Calculated properties

## Pt2TeS6 in P-31m
r2SCAN+rVV10 results
imaginary dielectric function ε<sub>2</sub> (interband only) at 3 eV: 23
imaginary dielectric function ε<sub>2</sub> (interband only) at 5 eV: 7.6

## Sc<sub>4</sub>SiAsTe<sub>2</sub> in P2/m
DFT-r2SCAN results
imaginary dielectric function ε<sub>2</sub> (interband only) at 3 eV: 10
imaginary dielectric function ε<sub>2</sub> (interband only) at 5 eV: 8.2

## TiTaIn<sub>2</sub> in P4/mmm
DFT-r2SCAN results
imaginary dielectric function ε<sub>2</sub> (interband only) at 3 eV: 14
imaginary dielectric function ε<sub>2</sub> (interband only) at 5 eV: 13

## U<sub>2</sub>OsAl<sub>3</sub> in P6<sub>3</sub>/mmc
DFT-r2SCAN results
imaginary dielectric function ε<sub>2</sub> (interband only) at 3 eV: 17
imaginary dielectric function ε<sub>2</sub> (interband only) at 5 eV: 9.7

## Ba<sub>2</sub>Pd<sub>3</sub>PtSn<sub>4</sub> in P-4m2
DFT-r2SCAN results
imaginary dielectric function ε<sub>2</sub> (interband only) at 3 eV: 5.2
imaginary dielectric function ε<sub>2</sub> (interband only) at 5 eV: 6.7

## D022 TaPd<sub>3</sub>
DFT-r2SCAN results
imaginary dielectric function ε<sub>2</sub> (interband only) at 3 eV: 37
imaginary dielectric function ε<sub>2</sub> (interband only) at 5 eV: 9.7

## Sr<sub>4</sub>Zn<sub>2</sub>AlSi<sub>5</sub> in P-6m2
DFT-r2SCAN results
imaginary dielectric function ε<sub>2</sub> (interband only) at 0.5 eV: 15
imaginary dielectric function ε<sub>2</sub> (interband only) at 0.75 eV: 8.2
imaginary dielectric function ε<sub>2</sub> (interband only) at 1 eV: 8.2
imaginary dielectric function ε<sub>2</sub> (interband only) at 1.25 eV: 13
imaginary dielectric function ε<sub>2</sub> (interband only) at 1.5 eV: 12
imaginary dielectric function ε<sub>2</sub> (interband only) at 2 eV: 8.7

## KMg<sub>3</sub>In<sub>2</sub> in Immm
DFT-r2SCAN results
imaginary dielectric function ε<sub>2</sub> (interband only) at 3 eV: 12
imaginary dielectric function ε<sub>2</sub> (interband only) at 5 eV: 1.7

## Sc<sub>2</sub>Ru<sub>3</sub>Ga<sub>3</sub> in Pmmm
DFT-r2SCAN results
imaginary dielectric function ε<sub>2</sub> (interband only) at 0.5 eV: 87
imaginary dielectric function ε<sub>2</sub> (interband only) at 0.75 eV: 51
imaginary dielectric function ε<sub>2</sub> (interband only) at 1 eV: 31
imaginary dielectric function ε<sub>2</sub> (interband only) at 1.25 eV: 26
imaginary dielectric function ε<sub>2</sub> (interband only) at 1.5 eV: 22
imaginary dielectric function ε<sub>2</sub> (interband only) at 2 eV: 21

## BaNi<sub>2</sub>Cu in R3m
DFT-r2SCAN results
imaginary dielectric function ε<sub>2</sub> (interband only) at 0.5 eV: 14
imaginary dielectric function ε<sub>2</sub> (interband only) at 0.75 eV: 17
imaginary dielectric function ε<sub>2</sub> (interband only) at 1 eV: 18
imaginary dielectric function ε<sub>2</sub> (interband only) at 1.25 eV: 19
imaginary dielectric function ε<sub>2</sub> (interband only) at 1.5 eV: 18
imaginary dielectric function ε<sub>2</sub> (interband only) at 2 eV: 17

## Y4CuTe3 in Cmmm
r2SCAN+rVV10 results
imaginary dielectric function ε<sub>2</sub> (interband only) at 3 eV: 8.6
imaginary dielectric function ε<sub>2</sub> (interband only) at 5 eV: 10

## ZrTi<sub>2</sub>Ru in P4/mmm
DFT-r2SCAN results
imaginary dielectric function ε<sub>2</sub> (interband only) at 3 eV: 20
imaginary dielectric function ε<sub>2</sub> (interband only) at 5 eV: 9.0

## Y2Cu3Au in Imm2
DFT-r2SCAN results
imaginary dielectric function ε<sub>2</sub> (interband only) at 3 eV: 7.1
imaginary dielectric function ε<sub>2</sub> (interband only) at 5 eV: 5.9

## Ta2NiGe in P-1
DFT-r2SCAN results
imaginary dielectric function ε<sub>2</sub> (interband only) at 0.5 eV: 67
imaginary dielectric function ε<sub>2</sub> (interband only) at 0.75 eV: 43
imaginary dielectric function ε<sub>2</sub> (interband only) at 1 eV: 39
imaginary dielectric function ε<sub>2</sub> (interband only) at 1.25 eV: 32
imaginary dielectric function ε<sub>2</sub> (interband only) at 1.5 eV: 23
imaginary dielectric function ε<sub>2</sub> (interband only) at 2 eV: 21

## MoPt<sub>2</sub>Ge<sub>2</sub>Si in Pmc2<sub>1</sub>
DFT-r2SCAN results
imaginary dielectric function ε<sub>2</sub> (interband only) at 0.5 eV: 17
imaginary dielectric function ε<sub>2</sub> (interband only) at 0.75 eV: 13
imaginary dielectric function ε<sub>2</sub> (interband only) at 1 eV: 11
imaginary dielectric function ε<sub>2</sub> (interband only) at 1.25 eV: 14
imaginary dielectric function ε<sub>2</sub> (interband only) at 1.5 eV: 17
imaginary dielectric function ε<sub>2</sub> (interband only) at 2 eV: 19

## NiRuAl<sub>2</sub> in P4/mmm
DFT-r2SCAN results
imaginary dielectric function ε<sub>2</sub> (interband only) at 0.5 eV: 34
imaginary dielectric function ε<sub>2</sub> (interband only) at 0.75 eV: 35
imaginary dielectric function ε<sub>2</sub> (interband only) at 1 eV: 24
imaginary dielectric function ε<sub>2</sub> (interband only) at 1.25 eV: 23
imaginary dielectric function ε<sub>2</sub> (interband only) at 1.5 eV: 21
imaginary dielectric function ε<sub>2</sub> (interband only) at 2 eV: 12

## Ti<sub>8</sub>FeCo<sub>2</sub> in C2/m
DFT-r2SCAN results
imaginary dielectric function ε<sub>2</sub> (interband only) at 3 eV: 23
imaginary dielectric function ε<sub>2</sub> (interband only) at 5 eV: 8.7

## La<sub>2</sub>Rh<sub>2</sub>Ir<sub>3</sub>B<sub>4</sub> in Fmmm
DFT-r2SCAN results
imaginary dielectric function ε<sub>2</sub> (interband only) at 3 eV: 14
imaginary dielectric function ε<sub>2</sub> (interband only) at 5 eV: 10

## Ni<sub>4</sub>GaSn in Pmc2<sub>1</sub>
DFT-r2SCAN results
imaginary dielectric function ε<sub>2</sub> (interband only) at 3 eV: 8.6
imaginary dielectric function ε<sub>2</sub> (interband only) at 5 eV: 11

## CaMoNiP<sub>2</sub> in I-4m2
DFT-r2SCAN results
imaginary dielectric function ε<sub>2</sub> (interband only) at 3 eV: 8.0
imaginary dielectric function ε<sub>2</sub> (interband only) at 5 eV: 8.9

## Ba<sub>2</sub>Pt<sub>3</sub>AuIn<sub>4</sub> in P-4m2
DFT-r2SCAN results
imaginary dielectric function ε<sub>2</sub> (interband only) at 0.5 eV: 63
imaginary dielectric function ε<sub>2</sub> (interband only) at 0.75 eV: 46
imaginary dielectric function ε<sub>2</sub> (interband only) at 1 eV: 29
imaginary dielectric function ε<sub>2</sub> (interband only) at 1.25 eV: 27
imaginary dielectric function ε<sub>2</sub> (interband only) at 1.5 eV: 26
imaginary dielectric function ε<sub>2</sub> (interband only) at 2 eV: 15

## ordered Mg<sub>0.625</sub>Zn<sub>0.375</sub> in I4/mcm
DFT-r2SCAN results
imaginary dielectric function ε<sub>2</sub> (interband only) at 0.5 eV: 198
imaginary dielectric function ε<sub>2</sub> (interband only) at 0.75 eV: 115
imaginary dielectric function ε<sub>2</sub> (interband only) at 1 eV: 81
imaginary dielectric function ε<sub>2</sub> (interband only) at 1.25 eV: 44
imaginary dielectric function ε<sub>2</sub> (interband only) at 1.5 eV: 27
imaginary dielectric function ε<sub>2</sub> (interband only) at 2 eV: 14

## Ba<sub>3</sub>Bi<sub>2</sub>ThO<sub>9</sub> in P-3m1
DFT-r2SCAN results
imaginary dielectric function ε<sub>2</sub> (interband only) at 0.5 eV: 15
imaginary dielectric function ε<sub>2</sub> (interband only) at 0.75 eV: 8.2
imaginary dielectric function ε<sub>2</sub> (interband only) at 1 eV: 5.5
imaginary dielectric function ε<sub>2</sub> (interband only) at 1.25 eV: 4.1
imaginary dielectric function ε<sub>2</sub> (interband only) at 1.5 eV: 3.3
imaginary dielectric function ε<sub>2</sub> (interband only) at 2 eV: 1.2

## ZrIr<sub>2</sub>Pd in P4/mmm
DFT-r2SCAN results
imaginary dielectric function ε<sub>2</sub> (interband only) at 0.5 eV: 22
imaginary dielectric function ε<sub>2</sub> (interband only) at 0.75 eV: 54
imaginary dielectric function ε<sub>2</sub> (interband only) at 1 eV: 39
imaginary dielectric function ε<sub>2</sub> (interband only) at 1.25 eV: 25
imaginary dielectric function ε<sub>2</sub> (interband only) at 1.5 eV: 25
imaginary dielectric function ε<sub>2</sub> (interband only) at 2 eV: 20